crystal; space group; case; functional; remark; calculated band gap [eV]
PbTi₂SiO₆; #99; in the unit cell of PbTi₂GeO₆; r2SCAN; doubtful; 0.21
Sn₃ZnSeTe₃; #160; -; LAK; -; 0.44
ordered In₀.₅Al₀.₅Sb; #156; uniaxially strained by +1.5% along [11-20]; HSE06@PBE; -; 0.90
AlBN2; Pmma; -; HSE06@PBE; -; 3.50